Calculated properties

Fr₅OsO₆ in #12 by r2SCAN -> electron density of states mass 1.8 m_e, effective density of conduction states at 300 K 6.3e+19 per cm³, distance to the next conduction band of its spin 0.05 eV, distance to the conduction bottom of the other spin 0.16 eV, hole mass 5.3 m_e, hole density of states mass 5.8 m_e